{"formula": "orthorhombic Al2CuCo (100)", "sg": "Pmn21, #31", "case": "8.2 Å film", "xc": "GGA-PBE", "computed E_g [eV]": 0.00}